Computed values

| Formula | Symmetry | Case | Theory | Remark | ΔE relative to the P4/nmm configuration [meV atom⁻¹] |
|---|---|---|---|---|---|
| AuPd | I4/mmm, No. 139 | - | PBEsol | doubtful: it includes the strain energy of another functional's geometry | -14.77 |
| AuGaTe2 | I4_1/amd, No. 141 | - | SevenNet-l3i5 (machine-learned potential) | - | -6.232 |
| Ag2IBr | P4/mmm | - | GFN1-xTB (tight binding) | - | -6.676 |
| Ca2TeSe | P4mm | P4mm order with 33% unlike pairs | PBEsol+SOC | doubtful: it includes the strain energy of another functional's geometry | 5.102 |